Computed values

We ran r²SCAN, on the structure from r²SCAN on Cs11Lu5W12O49 [R3m, no. 160] and found that its electronic permittivity in r2SCAN is 2.91.
When BiHg2BeF7 [Cc, no. 9] is calculated with r²SCAN, on the structure from HSE06, the electronic permittivity in r2SCAN is 2.98.
When K4Li3Be3(BF4)F12 [Cc, no. 9] is calculated with r²SCAN, on the structure from r²SCAN+rVV10, the electronic permittivity in r2SCAN is 1.71.